r2SCAN+rVV10 predicts that HgZnS2 in R3m has an incompressibility of 69 GPa. DFT-r2SCAN gives B4BaO7 in Pnma, orthorhombic an incompressibility of 174 GPa. DFT-r2SCAN predicts that Sc2Rh6P in Fm-3m has an incompressibility of 202 GPa. DFT-PBEsol predicts that CaAg2Zn3 in P6/mmm has an incompressibility of 79 GPa. DFT-r2SCAN gives GeHfMn in P-62m, hexagonal an incompressibility of 124 GPa. DFT-r2SCAN gives Ni13Pd2 in P-1, triclinic an incompressibility of 201 GPa. DFT-r2SCAN predicts that Bi3Sc4 in I-43d, cubic has an incompressibility of 67 GPa. DFT-r2SCAN predicts that Dy2Fe14Al3 in R3m has an incompressibility of 120 GPa. r2SCAN+rVV10 predicts that LiSc3Se4 in I4/mmm, tetragonal has an incompressibility of 78 GPa. DFT-r2SCAN predicts that catamarcaite Cu6GeS8W has an incompressibility of 66 GPa. r2SCAN+rVV10 predicts that 2H-NbSe2 in P63/mmc has an incompressibility of 45 GPa. Measurements on it find a bulk modulus of 41 GPa. DFT-r2SCAN predicts that CoSn4V in I422, tetragonal has an incompressibility of 88 GPa. r2SCAN+rVV10 gives Ca5Sb2Te2 in C2/m an incompressibility of 31 GPa. DFT-r2SCAN predicts that cubic pyrochlore Ge2O7Sc2 has an incompressibility of 235 GPa. r2SCAN+rVV10 predicts that In2Sb4SnZn in I-4, tetragonal has an incompressibility of 48 GPa. DFT-r2SCAN gives Nb3V in Fm-3m an incompressibility of 157 GPa. r2SCAN+U+rVV10 gives CuC3H2O4·H2O in Pmn2_1, orthorhombic an incompressibility of 19 GPa. DFT-r2SCAN gives CaMn3Al9 in C2/m an incompressibility of 83 GPa. DFT-r2SCAN predicts that CaMgO2 in Pnma has an incompressibility of 127 GPa. r2SCAN+rVV10 predicts that AgCdSb in F-43m, cubic has an incompressibility of 72 GPa. DFT-r2SCAN gives KNb6S8 in P-3, trigonal an incompressibility of 101 GPa. DFT-r2SCAN gives InPt5 in Cmmm, orthorhombic an incompressibility of 234 GPa. r2SCAN+rVV10 predicts that pyrite-type MgTe2 has an incompressibility of 44 GPa. DFT-r2SCAN gives Ba7O48SnW16 in Cm, monoclinic an incompressibility of 93 GPa. DFT-r2SCAN predicts that Al2Ni in I4/mmm, tetragonal has an incompressibility of 125 GPa. r2SCAN+rVV10 gives Ba2SrIr in Immm an incompressibility of 15 GPa. DFT-r2SCAN gives Ta2Nb3 in I4/mmm an incompressibility of 186 GPa. DFT-r2SCAN predicts that pectolite (Ca2HNaO9Si3) has an incompressibility of 93 GPa. DFT-r2SCAN predicts that Ga4Sr3 in Immm, orthorhombic has an incompressibility of 37 GPa. r2SCAN+rVV10 predicts that As4S3 in R-3m has an incompressibility of 35 GPa. In the lab, As4S3 (β, Pnma) shows a bulk modulus of 17 GPa (298 K, isothermal). DFT-r2SCAN gives Ag4Sn in I4/m, tetragonal an incompressibility of 92 GPa. DFT-r2SCAN predicts that TlY3 in P6_3/mmc, hexagonal has an incompressibility of 51 GPa.